DFT results

With MS1, we obtain for trigonal Cs3BiAs6Se12 (P-3, No. 147) a hole eff. mass (directional harmonic avg.) of 2.196 m₀.

Calculations on monoclinic Ca2ZrSnS6 (P21/c, No. 14) ((001) biaxial strain, ε_∥ = +1.6%, ε_⊥ = 0) with DFT-PBEsol yield a hole eff. mass (directional harmonic avg.) of 0.541 m₀, an E(ε) − E(0) of 5.405 meV/atom and a half-trace of the in-plane stress tensor (compression negative) of 2.543 GPa.

Calculations on MgCd2Zn2O5 (I-4m2) with vdW-DF2 yield a hole eff. mass (directional harmonic avg.) of 0.449 m₀.

With DFT (LDA), we obtain for monoclinic Mg2TaN3 (C2/c, No. 15) (+1.5% [010] uniaxial strain) a hole eff. mass (directional harmonic avg.) of 0.597 m₀.

With DFT-r2SCAN, we obtain for monoclinic Al3SiCP2N (Pm, No. 6) a hole eff. mass (directional harmonic avg.) of 0.415 m₀.

Calculations on monoclinic carbon dioxide (C2/c, No. 15) (at 6 gigapascals) with r²SCAN+D3(BJ) yield a hole eff. mass (directional harmonic avg.) of 2.533 m₀.

With DFT-PBEsol, we obtain for rhombohedral ZnIn4P4Se (R3m, No. 160) (biaxially strained by +0.8% in the (0001) plane) a hole eff. mass (directional harmonic avg.) of 0.136 m₀, an E(ε) − E(0) of 1.277 meV/atom and a half-trace of the in-plane stress tensor (compression negative) of 1.061 GPa.

With DFT-r2SCAN, we obtain for hexagonal BaGe3O4 (P-62c, No. 190) a hole eff. mass (directional harmonic avg.) of 0.820 m₀.